Computed values

Mn2Ca2Si2C (C2/m) was studied in r2SCAN, where its calculated band gap equals 0.0 eV.
Within r2SCAN+rVV10, NiMg4S5 (R-3m) is found to have a calculated band gap of 1.2 eV.
potassium tetrafluoroargentate (I4/mcm) was studied in HSE06, where its calculated band gap equals 4.1 eV.
Within r2SCAN+rVV10, BiGdSe3 (R3c) is found to have a calculated band gap of 1.7 eV.
SmRhIn5 (P4/mmm) was studied in r2SCAN (remark: 4f levels left out), where its calculated band gap equals 0.0 eV.
Within HSE06+D3, Hg4S3 (C2) is found to have a calculated band gap of 1.8 eV.
Lu2Sr3O5Br2 (I4/mmm) was studied in HSE06, where its calculated band gap equals 4.8 eV.
Hg4AgO4F (P-1) was studied in r2SCAN+rVV10, where its calculated band gap equals 1.0 eV.
Within HSE06, Tl3SF (Pnma) is found to have a calculated band gap of 1.1 eV.
Within DD-r2SCANH with spin-orbit coupling, ThCu2BaSe4 (C2/m) is found to have a calculated band gap of 1.8 eV.
SrTlBr3 (Pnma) was studied in r2SCAN+rVV10, where its calculated band gap equals 4.2 eV.
Within r2SCAN, HgAg2SI2 (Cmc21) is found to have a calculated band gap of 1.7 eV.
LiMnO2 (Cmc21) was studied in r2SCAN+U+rVV10, where its calculated band gap equals 1.9 eV.
PbKBrF2 (I4mm) was studied in HSE06, where its calculated band gap equals 4.5 eV.
SrBaP2Se6 (Pc) was studied in HSE06, where its calculated band gap equals 3.2 eV.
AlCoNi2Se4 (P1) was studied in r2SCAN, where its calculated band gap equals 0.0 eV.